Task: estimate the PBEsol on rescaled r²SCAN geometries result for the bound vacancy–bromine pair in Cu [#225] (equilibrium vacancies, 1 bar Br2, compound formation excluded) (remark: not checked against measurements).
Answer: log10 of the bromine solubility (atoms per host atom) at 100 °C -31.1, log10 of the bromine solubility (atoms per host atom) at 400 °C -19.0 and log10 of the bromine solubility (atoms per host atom) at 800 °C -13.4

Task: estimate the r²SCAN+rVV10 on rescaled r²SCAN geometries result for interstitial Br in Pt [Fm-3m] (under 1 bar of Br2, if no compound forms) (remark: not checked against measurements; run without spin, though r2SCAN would give the crystal moments; the small cell strains the interstitial, raising its energy).
Answer: log10 of the bromine solubility (atoms per host atom) at 100 °C -96.9, log10 of the bromine solubility (atoms per host atom) at 400 °C -56.0 and log10 of the bromine solubility (atoms per host atom) at 800 °C -36.9

Q: What does PBEsol on rescaled r²SCAN geometries give for bromine at an interstitial site in N1 W1 [#221] (Br on the N site with the host atom pushed off it, p(Br2) = 1 bar, assuming no compound formation) (remark: not checked against measurements; the lowest interstitial has a host atom off its site, which may take a high barrier to reach; in the undisturbed crystal it would dissolve less, bind to vacancies much more strongly and perhaps move faster; the small cell strains the interstitial, raising its energy)?
A: The log10 of the bromine solubility (atoms per host atom) at 100 °C is -70.1, the log10 of the bromine solubility (atoms per host atom) at 400 °C is -40.7 and the log10 of the bromine solubility (atoms per host atom) at 800 °C is -27.0.

Task: estimate the RPBE on rescaled r²SCAN geometries result for bromine at an interstitial site in Mo3 Si1 [#223] (in 1 bar HBr + 1 bar H2, provided no compound precipitates) (remark: not checked against measurements; the small cell strains the interstitial, raising its energy).
Answer: log10 of the bromine solubility (atoms per host atom) at 100 °C -144.2, log10 of the bromine solubility (atoms per host atom) at 400 °C -82.3 and log10 of the bromine solubility (atoms per host atom) at 800 °C -53.6